Calculated properties

formula  symmetry  case  functional  remark  result  experiment
C  Fd$\bar{3}$m, No. 227  substitutional iron, net magnetization 1 μB (q = +1), 0 μB (q = 0)  HSE  -  ε(+/0) − E$_v$ 0.38 eV; E$_c$ − ε(+/0) 4.91 eV  -
substitutional Cl at the S site in a freestanding 2H-WS$_2$ monolayer under a tensile biaxial strain of 2%  -  -  HSE  depends on the cell's size; such values missed their lab check  ε(+/0) − E$_v$ 1.27 eV; E$_c$ − ε(+/0) 0.60 eV; position of the +1/0 defect transition level relative to E$_{vac}$ -4.75 eV  -
alpha-quartz GeO2  P3121  interstitial Cu  G0W0@r²SCAN + r²SCAN relaxation energies  a lower state may be missing; less sure for a partly filled d or f shell; an unsure finite-size correction; the host's gap may be too narrow; a doubtful quasiparticle; not converged with the cell's size; not checked against measurements  ε(2+/+) − E$_v$ 3.15 eV  -
tungsten adatom on a free-standing trigonal-prismatic (2H) WSe$_2$ monolayer  -  -  r²SCAN+rVV10 + spin-orbit coupling  the same atoms are lower as another defect; such values missed their lab check  ε(0/−) − E$_v$ 1.16 eV; E$_c$ − ε(0/−) 0.25 eV; position of the 0/-1 defect transition level relative to E$_{vac}$ -3.93 eV; ε(−/2−) − E$_v$ 1.87 eV; E$_c$ − ε(−/2−) -0.45 eV; position of the -1/-2 defect transition level relative to E$_{vac}$ -3.22 eV  -
substitutional nitrogen impurity (N_O) in an amorphous oxide of In and Zn in the atomic ratio 1:1  -  O site, d(O–In) = 2.08, 2.09, 2.26, 2.33 Å in the pristine structure  r²SCAN  a learned potential made the glass; not checked against measurements, and a related check on crystals missed; one site in one model; includes a lasting rearrangement of the glass  ε(+/−) − E$_v$ 0.38 eV  -
zinc-blende GaP  F$\bar{4}$3m, No. 216  gallium vacancy, most stable geometry for each charge state  r²SCAN  not checked against measurements  ε(−/2−) − E$_v$ 0.63 eV; linear pressure coefficient of ε(-1/-2) − E$_{VBM}$ -9 meV/GPa; pressure coefficient of the energy separation from the (-1/-2) level up to the CBM -11 meV/GPa  -
3C-SiC  -  argon at an interstitial site  r²SCAN with HSE06 band edges  the carriers may be the host's own; a lower state may be missing  ε(2+/+) − E$_v$ 1.41 eV; E$_c$ − ε(2+/+) 0.81 eV; ε(+/0) − E$_v$ 2.14 eV; E$_c$ − ε(+/0) 0.09 eV  -
ZrO$_2$  Pca2$_1$, No. 29  cerium at the zirconium position  DD-RSH-CAM  less sure for a partly filled d or f shell; not checked against measurements  ε(0/−) − E$_v$ 4.12 eV; E$_c$ − ε(0/−) 2.35 eV  -
trigonal LiNbO$_3$  -  indium at the lithium position  HSE  the host's gap is unsure  ε(2+/+) − E$_v$ 4.53 eV; E$_c$ − ε(2+/+) 0.70 eV  -
yttrium aluminum garnet (Y$_3$Al$_5$O$_{12}$)  -  magnesium at the yttrium position  DD-RSH-CAM  the host's gap may be too wide; this method missed its lab check  ε(0/−) − E$_v$ 2.44 eV; E$_c$ − ε(0/−) 5.65 eV  -
Br-for-N substitution in a suspended h-BN monolayer  -  -  r²SCAN+rVV10 + spin-orbit coupling  such values missed their lab check  ε(2+/+) − E$_v$ -0.92 eV; position of the +2/+1 defect transition level relative to E$_{vac}$ -6.96 eV; ε(+/0) − E$_v$ -0.20 eV; position of the +1/0 defect transition level relative to E$_{vac}$ -6.24 eV; ε(0/−) − E$_v$ 4.71 eV; position of the 0/-1 defect transition level relative to E$_{vac}$ -1.33 eV  -
wurtzite GaN  P63mc  vanadium (V, which isn't a vacancy) on Ga's site  HSE  less sure for a partly filled d or f shell; the host's gap may be too narrow; this method missed its lab check  ε(2+/+) − E$_v$ 1.00 eV; E$_c$ − ε(2+/+) 2.22 eV; ε(+/0) − E$_v$ 1.71 eV; E$_c$ − ε(+/0) 1.50 eV  -
A-La$_2$O$_3$  -  silver at the lanthanum position  HSE  less sure for a partly filled d or f shell; r2SCAN misplaces the host's 4f levels; the host's gap may be too narrow  ε(2+/0) − E$_v$ 1.30 eV; E$_c$ − ε(2+/0) 3.97 eV; ε(0/2−) − E$_v$ 1.60 eV; E$_c$ − ε(0/2−) 3.67 eV; ε(2−/4−) − E$_v$ 4.96 eV; E$_c$ − ε(2−/4−) 0.32 eV  -
rock-salt MgO  -  magnesium vacancy, most stable geometry for each charge state  DD-r²SCAN  not checked against measurements  ε(−/2−) − E$_v$ 2.18 eV; linear pressure coefficient of ε(-1/-2) − E$_{VBM}$ 9 meV/GPa; pressure coefficient of the energy separation from the (-1/-2) level up to the CBM 56 meV/GPa  -
β-Ga2O3  C2/m  Tc on Ga's site, on the Ga site with 6 O neighbours at a mean 2.00 Å, net spin 1 μB at charge +3 and 2 μB at charge +2, in a metastable form at charge +3  HSE  -  ε(3+/2+) − E$_v$ 0.22 eV; E$_c$ − ε(3+/2+) 3.99 eV  -
diamond cubic Si  Fd$\bar{3}$m, No. 227  hydrogen at an interstitial site, net magnetization 0 μB (q = +1), 1 μB (q = 0)  HSE  one charge is never the lowest (negative U)  ε(+/0) − E$_v$ 0.95 eV; E$_c$ − ε(+/0) 0.19 eV  Si (Fd-3m): defect level below the conduction band 0.16 eV (for H, donor, isolated interstitial hydrogen), defect level below the conduction band 0.16 eV (for H, donor level, interstitial hydrogen)